formula & symmetry & functional & result \\
\hline
Ca$_{2}$AgReO$_{6}$ & P2$_{1}$/c & r²SCAN & mass density 6.09 g/cm³; ΔE vs. competing phases 24 meV atom⁻¹; cohesive energy (E$_{coh}$) 5.38 eV/atom \\
Ni$_{10}$Ge$_{2}$BTe$_{3}$ & Amm2 & r²SCAN & mass density 7.20 g/cm³; ΔE vs. competing phases 91 meV atom⁻¹; cohesive energy (E$_{coh}$) 4.36 eV/atom; N(E$_{F}$) 0.46 per eV per atom \\